the reaction Al(N(CH3)2)2(Me-amd)* → Al(N(CH3)2)(Me-amd)* + N(CH3)2* on Al-terminated θ-CuAl2(001), Me-amd: N,N'-dimethylacetamidinate by rev-vdW-DF2 → d(Al–N) at the transition state for the bond being cleaved 2.96 Å, imaginary frequency of the transition state (magnitude, rigid slab) 72 cm-1, net adsorbate charge at the transition state from Bader analysis -0.99 e, ZPE correction to the forward barrier 0.03 eV